Simulation summary

magnesium tin nitride (space group Pna21)
functional: DFT (r2SCAN)
volume: 14 Å³/atom

MgZn4Te5 (space group R3m), light: 520, lifetime: 1, gap: HSE06, bands: semilocal
functional: HSE06, with r²SCAN's spin-orbit correction
calculated band gap in the cell: 2.17 eV

MnBi (space group P4/nmm)
functional: r²SCAN+rVV10
largest atomic moment: 4.22 μB
magnetisation: 0.82 T
size of the spin polarisation at Fermi level: 100 %
lead of parallel spins over the best other order: 10 meV per magnetic atom
lab value: MnBi (NiAs type, P63/mmc): ordered moment = 3.95 μB (for Mn, neutron diffraction), saturation magnetisation = 0.779 T (290 K)

lithium tetraiodogallate (space group P21/c)
functional: r²SCAN+rVV10
density: 4.50 g/cm³
energy above competing phases: -28 meV/atom
cohesive energy: 2.59 eV/atom

Sc4Cu4O9 (space group P21/m)
functional: r²SCAN+U
net moment: 0.0 μB/atom

SrBC2 (space group P21/c)
functional: diffusion Monte Carlo on cohesion (with LDA's fixed nodes)
cohesive energy by diffusion Monte Carlo: 5.97 eV per atom

Sn2CaBaSb4 (space group P21/m)
functional: DFT (r2SCAN)
volume: 34 Å³/atom

Fe6La4O15 (space group Cm)
functional: hybrid DFT (HSE06)
net moment: 0.0 μB/atom

WAlO4 (space group Cmmm), spin-unpolarized
functional: DFT (r2SCAN)
energy of formation: -2.7 eV/atom

tetragonal cesium azide (space group I4/mcm)
functional: r²SCAN+rVV10
calculated least direct gap: 4.55 eV

In3Sr2N2 (space group I4/mmm)
functional: DFT (r2SCAN)
volume: 21 Å³/atom

Fe2HfSe4 (space group C2/m)
functional: r²SCAN+rVV10
calculated band gap: 0.3 eV

Sc2BiF3 (space group P4/nmm)
functional: r²SCAN+rVV10
remark: the magnetic order is undecided
net moment: 0.0 μB/atom

Bi4Ni3Lu3 (space group I-43d)
functional: DFT (r2SCAN)
volume: 22 Å³/atom

Ga2RuO7 (space group C2/m)
functional: r²SCAN+rVV10
energy of formation: -1.2 eV/atom

Sc3Zr5Si3P5S32Cl2 (space group P1)
functional: r²SCAN+rVV10
calculated band gap: 2.0 eV

MoCu2O3 (space group P3), spin-unpolarized
functional: DFT (r2SCAN)
energy of formation: -1.3 eV/atom

Ca3Fe2C2H (space group I-4m2)
functional: DFT (r2SCAN)
largest atomic moment: 2.51 μB
magnetisation: 0.00 T
lead of parallel spins over the best other order: -231 meV per magnetic atom

CaSiO3 (space group I4/mcm), (111) surface
functional: DFT (r2SCAN)
ionization energy: 5.7 eV

La3O4 (space group C2/m)
functional: DFT (r2SCAN)
energy of formation: -3.5 eV/atom

Zn3Ni6Co2Mg5 (space group R-3m)
functional: DFT (r2SCAN)
net moment: 0.0 μB/atom

IrSbTe4 (space group P1)
functional: r²SCAN+rVV10
energy of formation: -0.2 eV/atom

YPtIn (space group Pnma)
functional: DFT (r2SCAN)
density: 10.13 g/cm³
energy above competing phases: 26 meV/atom
cohesive energy: 5.17 eV/atom
states at Fermi level: 0.49 per eV per atom

InGeO (space group R-3m)
functional: DFT (r2SCAN)
density: 6.77 g/cm³
energy above competing phases: 260 meV/atom
cohesive energy: 3.81 eV/atom
states at Fermi level: 0.22 per eV per atom

ReMo2C3 (space group P-62m)
functional: DFT (r2SCAN)
bulk modulus: 391 GPa

V4BaSb12 (space group Im-3)
functional: DFT (r2SCAN)
net moment: 0.0 μB/atom

Mn2RhGe (space group I-4m2)
functional: DFT (r2SCAN)
shear modulus: 59 GPa
Young's modulus: 155 GPa

CdMgGe2P4 (space group P2221)
functional: hybrid DFT (HSE06)
calculated least direct gap: 2.05 eV
density: 3.79 g/cm³
energy above competing phases: 1 meV/atom

Ta3FeO6F6 (space group P-1)
functional: r²SCAN+U+rVV10
bulk modulus: 32 GPa

VOI (space group Pmmn), bands: r2scan
functional: constrained RPA (on r²SCAN's bands without spin)
repulsion U in the frontier d bands by constrained RPA: 3.0 eV
Hund's coupling J in the frontier d bands by constrained RPA: 0.41 eV
ratio U/W of the frontier d bands by constrained RPA: 1.32
ratio of the cost of moving an electron between two ions to its orbitals' spread by hopping: 1.53

Ba2MnO4 (space group I4/mmm)
functional: r²SCAN+U
net moment per magnetic atom with spins free to turn: 0.00 μB

Sr3Sm4O9 (space group R3)
functional: r²SCANh
density: 6.12 g/cm³
energy above competing phases: 79 meV/atom